DFT results

Calculations on non-crystalline Ta$_2$O$_5$–HfO$_2$ (48.1 mol% Ta$_2$O$_5$, 51.9 mol% HfO$_2$) with r2SCAN+rVV10 (remark: a learned potential made the glass) yield a gravimetric density of 8.003 g/cm3, a Young's modulus E of 105 GPa, an average cation CN of 5.95, a mean bond length of 2.020 Å and a formation energy of -3.24 eV atom⁻¹.

With r2SCAN+rVV10, we obtain for non-crystalline SnO$_2$-ZnO (44 mol% ZnO, balance SnO$_2$) (remark: a learned potential made the glass) a gravimetric density of 6.342 g/cm3, a Young's modulus E of 124 GPa, an average cation CN of 5.26, a mean bond length of 2.047 Å and a formation energy of -1.70 eV atom⁻¹.

With r2SCAN+rVV10, we obtain for amorphous Si61La23Al16 oxynitride with 41% N (remark: a learned potential made the glass) a gravimetric density of 3.892 g/cm3, a Young's modulus E of 127 GPa, an average cation CN of 4.75, a mean bond length of 2.017 Å and a formation energy of -2.40 eV atom⁻¹.

With DFT-r2SCAN, we obtain for a-Fe$_{57}$Co$_{32}$B$_{11}$ (remark: a learned potential made the glass) a gravimetric density of 7.862 g/cm3, a mean coordination number of 12.4, a mean bond length of 2.500 Å and a formation energy of 0.0415 eV atom⁻¹.

With r2SCAN+rVV10, we obtain for non-crystalline SiO$_2$–P$_2$O$_5$–La$_2$O$_3$–CaO (64.2 mol% SiO$_2$, 16 mol% P$_2$O$_5$, 7.4 mol% La$_2$O$_3$, 12.3 mol% CaO) (remark: a learned potential made the glass) a gravimetric density of 2.950 g/cm3, a Young's modulus E of 57.3 GPa, an average cation CN of 4.58, a mean bond length of 1.867 Å and a formation energy of -2.95 eV atom⁻¹.

Calculations on non-crystalline Ta$_2$O$_5$-HfO$_2$ (molar ratio 62.6:37.4) with r2SCAN+rVV10 (remark: a learned potential made the glass) yield a gravimetric density of 7.984 g/cm3, a Young's modulus E of 101 GPa, an average cation CN of 5.83, a mean bond length of 1.999 Å and a formation energy of -3.17 eV atom⁻¹.

With a learned potential, we obtain for amorphous Si80Al20 oxide a specific mass of 2.248 g/cm3, an atomic density of 67.38 atoms/nm³ and an average cation coordination of 4.016.

With r2SCAN+rVV10, we obtain for amorphous In57Zn22Sn13Ga8 oxide (remark: a learned potential made the glass) a gravimetric density of 6.491 g/cm3, a Young's modulus E of 106 GPa, an average cation CN of 5.25, a mean bond length of 2.097 Å and a formation energy of -1.74 eV atom⁻¹.

With DFT-r2SCAN, we obtain for amorphous Fe47Co25Zr18Hf10 (remark: a learned potential made the glass) a gravimetric density of 8.661 g/cm3, a mean coordination number of 12.4, a mean bond length of 2.739 Å and a formation energy of -0.0184 eV atom⁻¹.

With r2SCAN+rVV10, we obtain for amorphous Si61Al31Ti8 oxide (remark: a learned potential made the glass) a gravimetric density of 2.546 g/cm3, a Young's modulus E of 76.2 GPa, an average cation CN of 4.08, a mean bond length of 1.687 Å and a formation energy of -3.02 eV atom⁻¹.

Calculations on non-crystalline SiO$_2$–Na$_2$O (85.1 mol% SiO$_2$, 14.9 mol% Na$_2$O) with r2SCAN+rVV10 (remark: a learned potential made the glass) yield a gravimetric density of 2.328 g/cm3, a Young's modulus E of 56.0 GPa, an average cation CN of 4.30, a mean bond length of 1.879 Å and a formation energy of -2.86 eV atom⁻¹.

With r2SCAN+rVV10, we obtain for non-crystalline Si$_{0.7}$Al$_{0.3}$O$_{1.37}$N$_{0.32}$ (remark: a learned potential made the glass) a gravimetric density of 2.638 g/cm3, a Young's modulus E of 120 GPa, an average cation CN of 4.05, a mean bond length of 1.700 Å and a formation energy of -2.60 eV atom⁻¹.

With r2SCAN+rVV10, we obtain for non-crystalline HfO$_2$–Al$_2$O$_3$–Ta$_2$O$_5$ (85.7 mol% HfO$_2$, 7.4 mol% Al$_2$O$_3$, 6.9 mol% Ta$_2$O$_5$) (remark: a learned potential made the glass) a gravimetric density of 8.792 g/cm3, a Young's modulus E of 148 GPa, an average cation CN of 6.21, a mean bond length of 2.066 Å and a formation energy of -3.58 eV atom⁻¹.

Calculations on a-Co$_{59}$Y$_{21}$B$_{11}$Si$_9$ with DFT-r2SCAN (remark: a learned potential made the glass) yield a gravimetric density of 6.635 g/cm3, a mean coordination number of 11.5, a mean bond length of 2.679 Å and a formation energy of -0.139 eV atom⁻¹.

Calculations on a-Co$_{62}$B$_{21}$Ta$_{17}$ with DFT-r2SCAN (remark: a learned potential made the glass) yield a gravimetric density of 10.72 g/cm3, a mean coordination number of 11.9, a mean bond length of 2.475 Å and a formation energy of -0.0591 eV atom⁻¹.

With r2SCAN+rVV10, we obtain for amorphous Al55B45 oxynitride with 28% N (remark: a learned potential made the glass) a gravimetric density of 2.765 g/cm3, a Young's modulus E of 140 GPa, an average cation CN of 3.83, a mean bond length of 1.683 Å and a formation energy of -2.36 eV atom⁻¹.

With r2SCAN+rVV10, we obtain for non-crystalline Al$_{0.8}$Zr$_{0.2}$O$_{1.27}$N$_{0.22}$ (remark: a learned potential made the glass) a gravimetric density of 3.725 g/cm3, a Young's modulus E of 158 GPa, an average cation CN of 4.78, a mean bond length of 1.901 Å and a formation energy of -2.98 eV atom⁻¹.

With r2SCAN+rVV10, we obtain for amorphous Ge14Ga11Se75 (remark: a learned potential made the glass) a gravimetric density of 4.324 g/cm3, a Young's modulus E of 16.5 GPa, a mean coordination number of 2.59 and a formation energy of -0.214 eV atom⁻¹.

Calculations on non-crystalline Bi$_2$O$_3$–Nb$_2$O$_5$–Ta$_2$O$_5$–TiO$_2$ (65.4 mol% Bi$_2$O$_3$, 13.1 mol% Nb$_2$O$_5$, 8.4 mol% Ta$_2$O$_5$, 13.1 mol% TiO$_2$) with r2SCAN+rVV10 (remark: a learned potential made the glass) yield a gravimetric density of 7.756 g/cm3, a Young's modulus E of 53.5 GPa, an average cation CN of 5.45, a mean bond length of 2.199 Å and a formation energy of -1.96 eV atom⁻¹.

Calculations on non-crystalline HfO$_2$-Y$_2$O$_3$-La$_2$O$_3$ (molar ratio 86.4:10.8:2.8) with r2SCAN+rVV10 (remark: a learned potential made the glass) yield a gravimetric density of 8.489 g/cm3, a Young's modulus E of 140 GPa, an average cation CN of 6.38, a mean bond length of 2.163 Å and a formation energy of -3.77 eV atom⁻¹.

Calculations on non-crystalline ZnO–In$_2$O$_3$–WO$_3$–SnO$_2$ (78.5 mol% ZnO, 4.7 mol% In$_2$O$_3$, 9.4 mol% WO$_3$, 7.3 mol% SnO$_2$) with r2SCAN+rVV10 (remark: a learned potential made the glass) yield a gravimetric density of 6.220 g/cm3, a Young's modulus E of 96.3 GPa, an average cation CN of 4.67, a mean bond length of 2.003 Å and a formation energy of -1.72 eV atom⁻¹.

With r2SCAN+rVV10, we obtain for amorphous Zr91Si9 oxide (remark: a learned potential made the glass) a gravimetric density of 5.163 g/cm3, a Young's modulus E of 132 GPa, an average cation CN of 6.20, a mean bond length of 2.098 Å and a formation energy of -3.59 eV atom⁻¹.

Calculations on amorphous Sb20Ge10Se70 with r2SCAN+rVV10 (remark: a learned potential made the glass) yield a gravimetric density of 4.703 g/cm3, a Young's modulus E of 16.9 GPa, a mean coordination number of 2.46, a mean bond length of 2.509 Å and a formation energy of -0.135 eV atom⁻¹.

Calculations on a-Co$_{56}$B$_{24}$Zr$_{20}$ with DFT-r2SCAN (remark: a learned potential made the glass) yield a gravimetric density of 7.659 g/cm3, a mean bond length of 2.525 Å and a formation energy of -0.169 eV atom⁻¹.